Computed values

When the point defect Si_Al (4-fold site) in RuPtAl4 in R-3m, no. 166 (1 in every 16 substituted) is calculated with HSE03, the density of states within about 0.4 eV of the Fermi energy is 0.360 states/eV per atom.
We ran HSE06 on Cd substituting for Tl in CsTlCl2 in R3m (25% Cd) and found that its calculated maximum gap around the Fermi energy is 2.225 eV, its calculated ε(lowest unoccupied) − ε(highest occupied) is 1.437 eV, its net spin magnetisation per cell is 1 μB and its largest local spin magnetic moment μ_spin is 0.346 μB.